With r2SCAN meta-GGA, we obtain for TaMo7N12 (Cm) an atomic volume of 10.1 Å3/atom.
With r2SCAN meta-GGA, we obtain for AcPaO4 (R-3m) an atomic volume of 14.9 Å3/atom.
With r2SCAN meta-GGA, we obtain for ZnAl2Rh2O7 (P63mc) an atomic volume of 10.1 Å3/atom.
Calculations on Pt3GaTe2 (P63/mmc) with r2SCAN meta-GGA yield an atomic volume of 21.4 Å3/atom.